DFT results

Task: estimate the r²SCAN result for substitutional N on the O site in amorphous In-Zn-O (In:Zn = 1:5) (O site, d(O–Zn) = 1.96, 1.99, 2.01, 2.09 Å in the pristine structure) (remark: a learned potential made the glass; not checked against measurements, and a related check on crystals missed; one site in one model).
Answer: charge-state transition level (+/-) referenced to the VBM 0.67 eV

Task: estimate the rev-vdW-DF2 result for Zn_Sn point defect in suspended monolayer 1T-SnSe2 (remark: one charge is never the lowest in HSE06 (negative U); such values missed their lab check).
Answer: charge-state transition level (0/-) referenced to the VBM 1.14 eV, charge-state transition level (0/-) under the CBM -0.43 eV, CTL (0/-1) w.r.t. vacuum -5.03 eV, charge-state transition level (-/2-) referenced to the VBM 1.21 eV, charge-state transition level (-/2-) under the CBM -0.50 eV and CTL (-1/-2) w.r.t. vacuum -4.96 eV

Measurements on Si (Fd-3m) find a defect level above the valence band of 0.75 eV (for Mn, donor (0/+), interstitial) and a defect level below the conduction band of 0.42 eV (for Mn, donor, interstitial).
Q: What does HISS give for interstitial Mn in diamond cubic Si [Fd-3m] (net spin 4 μB at charge +1 and 3 μB at charge 0) (remark: this method missed its lab check)?
A: The charge-state transition level (+/0) referenced to the VBM is 1.35 eV and the charge-state transition level (+/0) under the CBM is 0.07 eV.

Q: What does r²SCAN+rVV10 give for Si atom occupying the N lattice site of a freestanding h-BN single layer (remark: such values missed their lab check)?
A: The charge-state transition level (+/0) referenced to the VBM is -0.23 eV, the CTL (+1/0) w.r.t. vacuum is -6.27 eV, the charge-state transition level (0/-) referenced to the VBM is 2.70 eV and the CTL (0/-1) w.r.t. vacuum is -3.35 eV.

Task: estimate the HSE result for the (Ga_Si + H_i) complex in α-quartz silicon(IV) oxide [P3_221] (total spin moment of 1 μB in the -1 charge state and 0 μB in the -2 charge state, with a metastable structure in the -1 charge state) (remark: one charge is never the lowest (negative U); the pair isn't bound at some charges).
Answer: charge-state transition level (-/2-) referenced to the VBM 5.68 eV and charge-state transition level (-/2-) under the CBM 2.14 eV

Task: estimate the r²SCAN with HSE06 band edges result for Ta_C in 4H-carborundum [P6_3mc] (substitutional site 2a, coordination number 4 with Si ligands, mean bond length at the site 1.89 Å) (remark: spin-orbit coupling matters here, and is left out; less sure for a partly filled d or f shell; an unsure finite-size correction; the host's gap may be too narrow).
Answer: charge-state transition level (3+/2+) referenced to the VBM 0.51 eV and charge-state transition level (3+/2+) under the CBM 2.63 eV

Q: What does HSE give for Li on Ga's site next to a vacancy of O in β-Ga2O3 [C2/m] (in its lowest form at each charge) (remark: not checked against measurements)?
A: The charge-state transition level (+/0) referenced to the VBM is 0.98 eV, the dε(+1/0)/dP, referenced to the VBM is -11 meV/GPa and the d[EC − ε(+1/0)]/dP is 57 meV/GPa.

Task: estimate the r²SCAN+rVV10 result for Hf_Mo in free-standing monolayer 2H-MoS2 (remark: such values missed their lab check).
Answer: charge-state transition level (-/2-) referenced to the VBM 1.69 eV, charge-state transition level (-/2-) under the CBM 0.08 eV and CTL (-1/-2) w.r.t. vacuum -4.47 eV

Task: estimate the HSE result for Pb_Zr in triclinic ordered Hf0.5Zr0.5O2 [P-1] (ordered phase of the alloy) (remark: spin-orbit coupling matters here, and is left out; the host's gap may be too narrow).
Answer: charge-state transition level (0/2-) referenced to the VBM 3.17 eV and charge-state transition level (0/2-) under the CBM 2.28 eV

Q: What does DD-RSH-CAM give for Si_O in hexagonal lanthanum sesquioxide (2d site, 4 La + 3 O neighbours, mean distance 2.60 Å) (remark: r2SCAN misplaces the host's 4f levels; an unsure finite-size correction; a charge may not be stable; the host's gap may be too wide)?
A: The charge-state transition level (6+/5+) referenced to the VBM is 3.85 eV and the charge-state transition level (6+/5+) under the CBM is 2.43 eV.

Task: estimate the rev-vdW-DF2 result for free-standing single layer of 1T-PtSe2 with one Pt atom missing (remark: such values missed their lab check).
Answer: charge-state transition level (0/-) referenced to the VBM 1.29 eV, charge-state transition level (0/-) under the CBM 0.01 eV and CTL (0/-1) w.r.t. vacuum -4.57 eV

Q: What does DD-RSH-CAM give for Ta_Ga in gallium monophosphide (remark: spin-orbit coupling matters here, and is left out; less sure for a partly filled d or f shell)?
A: The charge-state transition level (2+/+) referenced to the VBM is 0.34 eV, the charge-state transition level (2+/+) under the CBM is 1.97 eV, the charge-state transition level (+/0) referenced to the VBM is 0.86 eV, the charge-state transition level (+/0) under the CBM is 1.45 eV, the charge-state transition level (0/-) referenced to the VBM is 2.14 eV and the charge-state transition level (0/-) under the CBM is 0.17 eV.

Q: What does HSE give for Ta_Al in YAG (yttrium aluminium garnet) [Ia-3d] (substitutional site 16a, coordination number 6 with O ligands, mean bond length at the site 1.92 Å) (remark: spin-orbit coupling matters here, and is left out; less sure for a partly filled d or f shell; a charge may not be stable; the carriers may be the host's own; the host's gap may be too narrow)?
A: The charge-state transition level (-/2-) referenced to the VBM is 6.27 eV and the charge-state transition level (-/2-) under the CBM is 0.03 eV.

Task: estimate the G0W0 from r²SCAN + r²SCAN+rVV10 relaxation energies result for interstitial Zn in AlSb [F-43m] (remark: a lower state may be missing; spin-orbit coupling matters here, and is left out; not converged with the cell's size; not checked against measurements).
Answer: charge-state transition level (+/0) referenced to the VBM 0.70 eV

Task: estimate the rev-vdW-DF2 result for W on S's site beside a vacancy of S across the layer in free-standing monolayer 2H-WS2 (remark: such values missed their lab check).
Answer: charge-state transition level (+/0) referenced to the VBM 0.31 eV, charge-state transition level (+/0) under the CBM 1.55 eV, CTL (+1/0) w.r.t. vacuum -5.62 eV, charge-state transition level (0/-) referenced to the VBM 1.77 eV, charge-state transition level (0/-) under the CBM 0.09 eV and CTL (0/-1) w.r.t. vacuum -4.16 eV

Task: estimate the r²SCAN with HSE06 band edges result for Na_Nb in ferroelectric lithium metaniobate (remark: not converged with the cell's size; a lower state may be missing; the carriers may be the host's own; a charge may not be stable; the host's gap is unsure; the carriers probably lie mostly on the host's atoms).
Answer: charge-state transition level (4+/3+) referenced to the VBM 0.37 eV and charge-state transition level (4+/3+) under the CBM 4.66 eV

Task: estimate the HSE result for As_i in indium monophosphide (remark: a lower state may be missing; the guest may have taken a host atom's site; this method missed its lab check).
Answer: charge-state transition level (+/0) referenced to the VBM 0.80 eV and charge-state transition level (+/0) under the CBM 0.61 eV

Task: estimate the rev-vdW-DF2 result for Y adatom on a freestanding 1T-phase SnS2 monolayer (remark: a shallow level, mostly set by the cell's size; depends on the cell's size; such values missed their lab check).
Answer: charge-state transition level (+/0) referenced to the VBM 1.12 eV, charge-state transition level (+/0) under the CBM 0.37 eV and CTL (+1/0) w.r.t. vacuum -5.83 eV

Q: What does r²SCAN+rVV10 on r²SCAN geometries give for Ru_i in amorphous In2O3 (cell average, taking the minimum-energy configuration from each cell) (remark: not checked against measurements; a learned potential made the glass; charge or spin leaves the guest in some cells; an electronic state is unsure; a charge between them is left out, as it didn't stay on the guest; inside a band)?
A: The charge-state transition level (4+/0) referenced to the VBM is 1.26 eV.

Q: What does DD-r²SCAN give for P_O in corundum (aluminum(III) oxide) (net magnetization 0 μB (q = +1), 1 μB (q = 0))?
A: The charge-state transition level (+/0) referenced to the VBM is 4.62 eV and the charge-state transition level (+/0) under the CBM is 5.53 eV.

Task: estimate the DD-RSH-CAM result for Ge_Te in zinc telluride (remark: spin-orbit coupling matters here, and is left out).
Answer: charge-state transition level (+/0) referenced to the VBM 0.43 eV, charge-state transition level (+/0) under the CBM 2.37 eV, charge-state transition level (0/-) referenced to the VBM 0.82 eV, charge-state transition level (0/-) under the CBM 1.99 eV, charge-state transition level (-/2-) referenced to the VBM 1.48 eV and charge-state transition level (-/2-) under the CBM 1.32 eV

Task: estimate the DD-r²SCAN result for Bi_Si in beta-trisilicon tetranitride (lowest-energy configuration for each charge state) (remark: not checked against measurements).
Answer: charge-state transition level (+/-) referenced to the VBM 2.51 eV, dε(+1/-1)/dP, referenced to the VBM -8 meV/GPa and d[EC − ε(+1/-1)]/dP 22 meV/GPa

Q: What does G0W0 from r²SCAN + r²SCAN relaxation energies give for S_Ge in tetragonal ordered Ge0.25Si0.75 [P-4m2] (ordered phase of the alloy) (remark: not converged with the cell's size; not checked against measurements)?
A: The charge-state transition level (2+/+) referenced to the VBM is 0.41 eV.

Task: estimate the r²SCAN with HSE06 band edges + a polaron self-interaction correction result for As_Se in cubic ordered ZnSe0.25S0.75 [P-43m] (ordered phase of the alloy) (remark: may be too deep; the host's gap may be too narrow; this method missed its lab check).
Answer: charge-state transition level (0/-) referenced to the VBM 1.04 eV and charge-state transition level (0/-) under the CBM 1.99 eV